| crystal | space group | system | theory | volume calculated with the RPBE functional [Å³/atom] | ΔE_f (RPBE) [eV/atom] |
|---|---|---|---|---|---|
| Ga₂Ge₃O₉ | Cm, #8 | compare: mixture | RPBE | 11.36 | -1.474 |